Crystal & Symmetry & Theory & Result & lab value \\
\hline
α-germanium monotelluride & R3m & HSE03 & computed bandgap 0.57 eV & optical gap = 0.5 eV \\
hexagonal AgCo & P-6m2 & rSCAN & N(E) within ~0.2 eV of E$_F$ 0.488 states/eV per atom; ⟨v$_F$⟩ 5.665 10⁵ m/s; spin polarization around the Fermi energy -47.44 %; maximum spin magnetic moment on a single atom 1.962 Bohr magnetons & - \\